Calculated properties

crystal	symmetry	theory	net spin moment [Bohr magnetons per atom]
orthorhombic AcTc4Sn2	Cmmm, no. 65	r2SCAN	0.00